HSE06+D3 predicts that a sheet of As2OS2 in P1 (1 layer) has a mean distance to the nearest neighbour of 2.072 Å, a height between the outermost atoms of 3.157 Å, a lattice constant a of 4.511 Å and a lattice constant b of 9.485 Å. GGA-PBEsol gives ordered Ba0.5Sr0.5PbO2 in Cmmm a theoretical band gap of 0.33 eV.